Calculated properties

r2SCAN+U run on cuprous ferrite (#33) finished: theoretical density = 5.27 g/cm3 [observed: CuFeO2 (delafossite, R-3m): density 5.52 g/cm³ (synthetic)]
r2SCAN+rVV10 run on CuCr2As2 (#63) finished: magnetic moment = 0.00 μ_B/atom